DFT results

Compound; System; Method; Remark; Result
clean m-HfO2(001); Si atom (bonded to 3 Cl and Si, and to 2 O of the surface) of intact adsorbed Si2Cl6, coverage 0.95 per nm²; HSE06 ΔSCF on r2SCAN+rVV10 geometries; "not checked against measurements; the surface is metastable, as it has a lower form; at best metastable, as a reacted form is lower"; Si 2p3/2 BE shift (reference: Si attached to Si and 3 Cl in Si2Cl6 vapor) -1.44 eV
hydroxylated wurtzite ZnO(0001), with 5.6 bridging OH per nm²; "Si atom (in H8NSi3; bonded to 2 H and N, and to O of the surface; Si-N 1.80 Å, Si-surface O 1.60 Å) of reacted trisilylamine (split into H8NSi3 (on O and Zn) and H (on Zn)), coverage 0.92 per nm²"; r2SCAN ΔSCF on r2SCAN+rVV10 geometries; "not checked against measurements; the slab has an unscreened polarization field; other products may be lower"; "Si 2p3/2 binding energy shift relative to Si bonded to 3 H and N in gas-phase SiH3(NSi2H6) -2.69 eV; initial-state part of the Si 2p3/2 binding-energy shift relative to Si bonded to 3 H and N in gas-phase SiH3(NSi2H6) -1.42 eV; Si 2p3/2 core-level shift, final-state (screening) term, referenced to Si bound to 3 H and N in gaseous SiH3(NSi2H6) -1.27 eV"
amorphous Al2O3 surface with F at an areal density of 7.2 atoms/nm²; Si atom (bonded to 2 N and 2 C) of intact adsorbed SiMe2(NMe2)2, coverage 0.90 per nm²; HSE06 ΔSCF on r2SCAN+rVV10 geometries; "not checked against measurements; one small patch, and a learned potential made the glass; the surface is metastable, as it has a lower form"; ΔBE(Si 2p3/2) relative to Si bound to 2 N and 2 C in BDMADMS vapor 2.58 eV
bare β-Si3N4(10-10); "Si atom (in ClH2Si; bonded to 2 H and Cl, and to N of the surface) of reacted SiH2Cl2 (split into ClH2Si (on N) and Cl (on Si)), coverage 0.76 per nm²"; r2SCAN ΔSCF on r2SCAN+rVV10 geometries; "not checked against measurements; other products may be lower"; "Si 2p3/2 core-level shift relative to Si bonded to 2 H and 2 Cl in gas-phase SiH2Cl2 -1.64 eV; initial-state contribution to the Si 2p3/2 core-level shift relative to Si bonded to 2 H and 2 Cl in gas-phase SiH2Cl2 -0.33 eV; Si 2p3/2 binding energy shift due to final-state effects (reference: Si attached to 2 H and 2 Cl in an isolated SiH2Cl2 molecule) -1.31 eV"